GeO2 [C2/c, monoclinic]
functional: r2SCAN
average distance d_avg from Ge to the 4 nearest atoms: 1.745 Å

Ga2In2S3Se [R3m, rhombohedral]
functional: rVV10
average volume per atom: 25.7 Å^3/atom

La6MoO12 [R-3, rhombohedral], under 6 GPa
functional: r2SCAN
remark: without LO-TO splitting
ω_max(Γ): 750 1/cm

GeLa2Rh3 [R-3m, rhombohedral], (0001) biaxial strain, ε∥ = -4.5%, ε⊥ = 0
functional: HSE06
lowest optical-branch frequency at the BZ center (negative for an imaginary mode): 88.57 1/cm

O2Se [Pmc21, orthorhombic], ε_[010] = +2%, uniaxial
functional: PET-OMAD-S+D3(BJ) (machine-learned potential)
remark: without LO-TO splitting
ω_max(Γ): 887 1/cm

NTi2 [P63/mmc, hexagonal]
functional: HSE12s+SOC
average DOS within approximately ±0.2 eV of the Fermi level: 0.701 states/eV per atom

AsCl3FRb [P1, triclinic]
functional: HSE06
calculated band gap Eg: 4.89 eV

Ca2MgPAs [Cmc21], +0.8% biaxial strain in the (010) plane
functional: PBEsol
average volume per atom: 24.1 Å^3/atom

MnRhSiTi [F-43m, cubic]
functional: PBEsol
electron effective mass m*: 0.54 mₑ

BaPd2Sn [R-3m]
functional: PBEsol
compression modulus: 60 GPa

GaIn4P2Sb3 [R3m, rhombohedral], under biaxial strain of +1.6% in the (0001) plane
functional: PBE0-1/3
calculated band gap Eg: 1.02 eV

infinite-layer CaFeO2 [P4/mmm, tetragonal]
functional: HSE06
largest on-site spin moment: 3.550 Bohr magnetons